Simulation summary

When MgCr2Pd9 [I4/mmm, #139] is calculated with PET-OMat-S (machine-learned potential) (remark: not the ground state), the formation energy from the elements is -0.21 eV/atom.

When Ba3SiSe [Imma, #74] is calculated with r2SCAN, the formation energy from the elements is -1.07 eV/atom.

Experiment gives ZnWO4 (sanmartinite, P2/c) a formation enthalpy of -294.6 kcal/mol (298 K). When ZnWO4 [P1, #1] is calculated with r2SCAN, the formation energy from the elements is -2.04 eV/atom.

We ran TM on AgHgInTe3 [Cm, #8] (Cm-ordered, unlike-pair fraction 57%) (remark: doubtful: it includes the strain energy of another functional's geometry) and found that its formation energy from the elements is -0.11 eV/atom.